Calculated properties

Crystal & Case & Theory & Remark & As-H distance (center to ligand) [Å] & As-N distance [Å] & H-As-H angle [degrees] & H-As-N angle [degrees] \\
\hline
gaseous AsH2(NiPr2)⁻ & doublet, anion of: (diisopropylamino)arsine & ωB97X-D3(BJ) & the ion is at best metastable & 1.522 & 2.659 & 93 & 86 \\